B-tantalum pentoxide, Si_O defect, site 4e (2 × Ta, mean bond length 1.91 Å) by HSE06 hybrid DFT → distance from the Si atom to its nearest neighbour, O (charge -2) 1.79 Å, displacement of the Si atom from the lattice site (charge -2) 1.41 Å
transition state of the gas-phase ligand exchange MoOCl3 + SiH3N(CH3)2 → MoO(N(CH3)2)Cl2 + SiH3Cl, on the doublet potential energy surface by ωB97X-D3(BJ) → magnitude of the imaginary frequency 46 cm-1, total Hirshfeld charge on the first reactant's atoms -0.12 e, net spin population on the first reactant's atoms 0.88
methylated amorphous SiO2 (a model of SiOCH), with 2.8 Si-CH3 and 1.4 OH per nm², reaction O-H* + Si2Cl6 → O-SiCl3* + SiHCl3, 1.45 nm² cell by rev-vdW-DF2//r2SCAN+rVV10 (remark: not checked against measurements; one patch of a glass that a learned potential made; the slab may have a lower form) → reaction energy (from the separated reactants to the adsorbed products) -1.76 eV, reaction energy (from the separated reactants to the separated products) -1.29 eV, desorption energy of the gaseous product 0.47 eV
gas-phase reaction Ti(NMe2)3(OtBu) → Ti(NMe2)3(OH) + Me2C=CH2 by CCSD(T)//ωB97M-V (remark: not checked against measurements) → activation enthalpy at 298 K (one step) 256.0 kJ/mol
reaction Ti(CH3NCH2)(N(CH3)2)* → Ti(N(CH3)2)* + CH3NCH2* on Si-terminated C54-TiSi2(111) by harmonic transition-state theory on r2SCAN+rVV10//rev-vdW-DF2 (remark: the same calculation in rev-vdW-DF2 missed its lab check on barriers) → log10 of the forward rate constant in s⁻¹ (200 °C) 3.5, log10 of the forward rate constant in s⁻¹ (300 °C) 5.1, log10 of the forward rate constant in s⁻¹ (400 °C) 6.2, log10 of the backward rate constant in s⁻¹ (300 °C, per site at unit coverages) 2.0
NiSi (Pnma), Al-O pair (Al on Si's site and O off-centre on a vacant Ni site), MnP type structure, 96-site supercell, 1.85 Å apart, on lattice sites 2.31 Å apart, sharing no host neighbours, O beside 2 Si by r2SCAN meta-GGA → shortest O-Si distance 1.72 Å, displacement of O off the lattice site 1.13 Å
LaF₃(0001) facet, reaction La* + F* + SiCl4(g) → LaCl* + SiFCl3(g) at a top La atom (originally bonded to 9 F), surface area of 1.33 nm² per cell by rev-vdW-DF2//r2SCAN+rVV10 (remark: not checked against measurements) → reaction energy of the ligand's uptake -0.58 eV
gas-phase reaction Hf(CH3)2Cp2 + B(OH)(OSiH3)2 → Hf(OB(OSiH3)2)(CH3)Cp2 + CH4, second reactant: a molecular model of boron's hydroxyl; surface modeled: silica by PW6B95-D3(BJ)//ωB97X-D3(BJ) (remark: not checked against measurements) → reaction enthalpy at 298 K -191.9 kJ/mol
interstitial H near the interface of amorphous Al2O3 on β-Ga2O3(-201), site in a-Al₂O₃ at 1.1 Å from interface no. 2, bound to 1 O in the +1 state and to 1 Ga in the -1 state by TASK (remark: one site in one model; the same calculation in HSE06 missed its lab check) → transition level above valence band of β-Ga2O3 (+1/-1) 3.21 eV
solid Ta4F20, molecular crystal, space group C2/m, 1 formula unit per primitive cell by rev-vdW-DF2 → mean Ta-F bond length 1.942 Å, shortest intermolecular F-F contact 2.67 Å, shortest intermolecular Ta-F contact 3.42 Å
amorphous HfO2 with 6.7 OH per nm², reaction O-H* + MoCl5 → O-MoCl4* + HCl at a full inhibitor layer of aniline (bound by aniline + OH* → C6H6N* + H2O; 4.2 per nm²), less one molecule per cell,, 1.19 nm² cell by rev-vdW-DF2//r2SCAN+rVV10 (remark: not checked against measurements; its electronic state is in doubt; one patch of a glass that a learned potential made; other bonds change too) → reaction energy (from the separated reactants to the adsorbed products) -0.84 eV
silicon (Si), C_Si–V_Si pair, charge state +1, C_3v symmetry by RPBE at r2SCAN's lattice → mean distance from C to 3 Si neighbours (for the defect's C, 64-site cell, one k-point) 1.919 Å
pristine TiN(100), reaction MoCl5 → MoCl4* + Cl* at a full inhibitor layer of pyridine (bound by pyridine → C5H4N* + ½ H2; 4.5 per nm²), A = 1.78 nm² per cell by optB88-vdW//r2SCAN+rVV10 (remark: not checked against measurements) → reaction energy (from the separated reactants to the adsorbed products) -2.28 eV
amorphous In-Ga-Zn oxide (In:Ga:Zn = 5:1:6), Zn atom (bonded to 4 O; 3.35 Å from the defect) at an O vacancy holding one H (charge +1; as H on metal; the missing O was bonded to 1 In, 1 Ga and 1 Zn; nearest metals Zn at 1.8 Å, Ga at 2.0 Å, In at 2.7 Å, Zn at 3.3 Å and Zn at 3.4 Å) by LAK on r2SCAN geometries (remark: such values missed their lab check; a learned potential made the glass) → quadrupole coupling C_Q of ⁶⁷Zn 23.3 MHz
low-density amorphous structure of InGaZnO₄ at 5.24 grams per cubic centimetre, O atom (bonded to 2 Ga and 1 Zn; 2.78 Å from the defect) at an O vacancy (charge 0; the missing O was bonded to 1 In, 1 Ga and 1 Zn; nearest metals Ga at 1.5 Å, In at 1.9 Å, Zn at 3.0 Å, Zn at 3.4 Å and Zn at 3.7 Å) by LAK on r2SCAN geometries (remark: such values missed their lab check; a learned potential made the glass) → quadrupole coupling C_Q of ¹⁷O 5.00 MHz
(111)-oriented SrTiO₃/LaAlO₃ perovskite superlattice, 1/1 cation-layer stacking, stress-free, I4̄ symmetry, a_pc ≤ b_pc ≤ c_pc by DFT (PBEsol) (remark: the same calculation in r2SCAN+rVV10 missed its lab check; its symmetry isn't settled; omits the quantum motion that keeps real SrTiO3 non-polar) → soft-mode frequency along a 20 cm-1, soft-mode frequency along b 20 cm-1, soft-mode frequency along c 143 cm-1, soft-mode share of the ionic permittivity along a 0.66, soft-mode share of the ionic permittivity along b 0.66, soft-mode share of the ionic permittivity along c 0.20
the gas-phase reaction WO2(OH)2 → WO2(OH) + OH by a collision-limit estimate on ωB97M(2)//PBE0-D3(BJ) (remark: not checked against measurements) → log10 of an upper bound on the high-pressure rate constant in s⁻¹ (200 °C) -35.7, log10 of an upper bound on the high-pressure rate constant in s⁻¹ (300 °C) -26.2, log10 of an upper bound on the high-pressure rate constant in s⁻¹ (400 °C) -19.6
a-TiO₂ (4.1 OH/nm²), reaction [C2H3O2]* + Hf(NMe2)4 → NMe2* + [C2H3O2]Hf(NMe2)3* (Hf(NMe2)4 = tetrakis(dimethylamido)hafnium) at a full inhibitor layer of acetic acid (bound by AcOH + OH* → C2H3O2* + H2O; 4.1 per nm²), less one molecule per cell,, A = 1.46 nm² per cell by rev-vdW-DF2//r2SCAN+rVV10 (remark: not checked against measurements; one patch of a glass that a learned potential made; other bonds change too) → reaction energy (from the separated reactants to the adsorbed products) -1.00 eV
amorphous Ga2O3, O atom (bonded to 3 Ga; 3.56 Å from the defect) at interstitial H (charge +1; as a hydroxyl; nearest metals Ga at 2.4 Å, Ga at 2.5 Å, Ga at 2.6 Å, Ga at 2.6 Å and Ga at 2.7 Å) by r2SCAN meta-GGA (remark: such values missed their lab check; a learned potential made the glass) → quadrupole coupling C_Q of ¹⁷O 5.01 MHz, field-gradient asymmetry η 0.65
a-InGaZnO (In:Ga:Zn = 3:1:2), O atom (bonded to 1 In, 2 Ga and 1 Zn; 2.99 Å from the defect) at interstitial H (charge -1; as a hydroxyl; nearest metals Zn at 2.3 Å, Zn at 2.5 Å, In at 2.6 Å, In at 2.6 Å and In at 2.9 Å) by HSE06 on r2SCAN geometries (remark: such values missed their lab check; a learned potential made the glass; it may ionize in a larger cell; metals trap two of the electrons, and in HSE06 such forms are almost never as stable as charge +1; the sign means little, as η is near 1) → quadrupole coupling C_Q of ¹⁷O -3.70 MHz
β-silicon nitride (P6₃/m, hexagonal), Zn_Si defect, N↑ − N↓ equivalent to 1 μB at q = -1 and 0 μB at q = -2 by HISS (remark: such values missed their lab check) → relaxation energy (charge -1, from the geometry of charge -2) 0.91 eV, Huang Rhys factor (charge -1, from the geometry of charge -2) 13, effective phonon energy (charge -1, along the -1/-2 configuration coordinate) 62 meV, relaxation energy (charge -2, from the geometry of charge -1) 1.01 eV, Huang Rhys factor (charge -2, from the geometry of charge -1) 13, effective phonon energy (charge -2, along the -1/-2 configuration coordinate) 71 meV
gaseous (3-aminopropyl)triethoxysilane (APTES), C atom (bonded to 2 H, C and Si), gas phase, single molecule by r2SCAN+rVV10 → shortest bond length C-H 1.09 Å, longest bond length C-H 1.10 Å, bond length C-C 1.53 Å, bond length C-Si 1.86 Å
one scandium atom on an unsupported 1H-phase NbS₂ monolayer with one sulfur vacancy on the upper side, at the highest point of the minimum-energy path through the sheet by rev-vdW-DF2 → height above the sheet's mid-plane 1.01 Å, Bader charge of Sc 1.64 e, Hirshfeld moment of Sc 0.00 μB, net spin moment 0 μB, shortest Sc-S distance 2.43 Å, shortest Sc-Nb distance 3.16 Å
a-InGaZnO (In:Ga:Zn = 4:1:1), O atom (bonded to 4 In; to 3 In without the defect; 2.35 Å from the defect) at interstitial H (charge -1; as a hydroxyl; nearest metals In at 2.4 Å, In at 2.5 Å, In at 2.8 Å, In at 2.9 Å and In at 2.9 Å) by r2SCAN meta-GGA (remark: not checked against measurements; a learned potential made the glass; it may ionize in a larger cell; metals trap two of the electrons, and in HSE06 such forms are almost never as stable as charge +1; includes a lasting rearrangement of the glass; without the cell's charged background, about 0.2 eV higher per unit of positive charge; with the core hole its sign may differ) → initial-state O 1s binding-energy shift (relative to its element's mean in the defect-free film) -0.40 eV, initial-state O 1s binding-energy shift (relative to the same atom without the defect) 0.06 eV